crystal  symmetry  case  method  remark  result  lab value
Cs3ZrNbAs4 (cesium zirconium niobium arsenide)  P212121, No. 19  -  HSE06  -  calculated electronic band gap 0.94 eV  -
CsCl-type AlCo  -  interstitial H atom  r2SCAN  -  H–host binding energy for a single guest atom -0.81 eV; change in cell volume induced by one extra hydrogen atom 3.7 Å3; change in total cell magnetisation on addition of one hydrogen atom 0.00 μ_B  -
CdBeS2 (cadmium beryllium sulfide)  Pna21, No. 33  -  HSE06  -  calculated electronic band gap 3.64 eV  -
Hf2GaAsSeS  P-4m2, No. 115  compare: mixture  BEEF-vdW  -  BEEF-vdW formation energy -0.975 eV atom⁻¹; formation energy uncertainty from the BEEF-vdW ensemble 0.129 eV atom⁻¹; spread in the energy relative to the mixture of competing phases 50 meV atom⁻¹; fraction of ensemble samples in which its formation from the competing phases is energetically favourable 10 %  -
Mg3Ni2  P-3m1  (11-20) surface, no spin  r2SCAN  -  WF 3.73 eV  -
V5Y6SiO24  I-4m2, No. 119  -  r2SCAN+U  -  atomic volume 13.2 Å³/atom  -
Ta2C3 (tantalum carbide)  R-3m, No. 166  -  r2SCAN  -  atomic volume 11.2 Å³/atom  -
Pt3Ge (platinum germanide)  Imma, No. 74  -  r2SCAN  -  crystal density 17.79 g/cm3; formation energy with respect to competing phases 9 meV atom⁻¹; cohesive energy per atom 5.54 eV atom⁻¹; density of states at the Fermi level 0.19 per eV per atom  -
Ti3N4 (titanium nitride)  P-3m1, No. 164  -  r2SCAN  -  shear modulus μ 167 GPa; Young's modulus (Y) 417 GPa  -
Na2Pd2In  Immm  -  r2SCAN+rVV10  -  magnetic moment 0.00 Bohr magnetons per atom  -
Al2In4ZnSiP8  P2, No. 3  -  r2SCAN+rVV10  -  magnetic moment 0.00 Bohr magnetons per atom  -
TiK4SiAs4  I222, No. 23  -  r2SCAN+rVV10  -  magnetic moment 0.00 Bohr magnetons per atom  -
CoP  Pnma  (011) surface  RPBE  -  DFT (RPBE) adsorption energy for H* -0.08 eV  -
NaPtSc6I12 (sodium platinum scandium iodide)  R-3, No. 148  -  r2SCAN+rVV10  -  atomic volume 33.2 Å³/atom  -
Sr3SnS (strontium tin sulfide)  Pnma, No. 62  (2 0 1)-oriented surface  r2SCAN+rVV10  may be polar  surface energy per unit area 0.70 J/m²  -
Nb3As (niobium arsenide)  Pm-3n, No. 223  -  r2SCAN  -  shear modulus μ 90.9 GPa; Young's modulus (Y) 235 GPa  -
BaLaAlTiO6  P4bm  -  PBEsol  -  atomic volume 11.7 Å³/atom  -
LiLa7Ta7IO32  P1  (001) surface  r2SCAN  -  surface energy per unit area 1.05 J/m²  -
Ta8AlCsSiTe8  P4, No. 75  -  r2SCAN+rVV10  -  atomic volume 27.1 Å³/atom  -
Co2LaAsN  Cmcm, No. 63  -  r2SCAN  -  E_form -0.74 eV atom⁻¹  -
AgAu3Sc4O8 (silver gold scandium oxide)  P63/mmc, No. 194  -  r2SCAN with spin-orbit coupling  -  Rashba contribution to the spin texture at the conduction band edge (r2SCAN) 0.00 %; valley splitting energy at the top of the valence band with the r2SCAN meta-GGA 0.000 meV  -
intermetallic WNi6Sn  P21/m, No. 11  -  r2SCAN  -  bulk modulus K 217 GPa  -
SnSb2O8H2  C2/m, No. 12  -  r2SCAN+rVV10  -  crystal density 5.94 g/cm3; formation energy with respect to competing phases 40 meV atom⁻¹; cohesive energy per atom 4.27 eV atom⁻¹  -
Be2Y2SiO7  P21, No. 4  -  HSE06  -  calculated electronic band gap 6.49 eV  -
WMo2GaSi5 (tungsten molybdenum gallium silicide)  C2, No. 5  (0 0 1)-oriented surface, slab: large  r2SCAN  -  DFT-r2SCAN adsorption energy of atomic hydrogen -0.61 eV  -
TaSr2O3N  Immm, No. 71  -  r2SCAN  -  shear modulus μ 86 GPa; Young's modulus (Y) 217 GPa  -
Ca2YGa3HfSi2O14  C2  (100) surface, atoms: as cut, against: SiC  r2SCAN  -  semilocal IP 7.24 eV; electron affinity (semilocal DFT) 2.50 eV; semilocal conduction-band offset ΔEc with respect to cubic SiC 1.99 eV; valence-band offset ΔEv seen by holes from cubic SiC (semilocal DFT) 1.04 eV; limiting carrier injection barrier from cubic SiC without a hybrid functional 1.04 eV  -
ZnAu2SiSe4  I-4  -  r2SCAN  -  calculated electronic band gap 0.27 eV  -
Na2Ti2O5  C2/m  -  HSE06  -  calculated smallest valence-to-conduction band separation at the same k-point 4.82 eV; crystal density 2.72 g/cm3; formation energy with respect to competing phases 46 meV atom⁻¹  Na2Ti2O5 (orthorhombic): density 3.42 g/cm³
GaAl2P3 (gallium aluminum phosphide)  Cmc21, No. 36  (1 0 0)-oriented surface  r2SCAN  -  surface energy per unit area 0.86 J/m²  -
Hf5O9S  P21/c, No. 14  -  r2SCAN  -  E_form -3.56 eV atom⁻¹  -
AgPb3BiTe5 (silver lead bismuth telluride)  Cm, No. 8  -  r2SCAN+rVV10  -  atomic volume 32.2 Å³/atom  -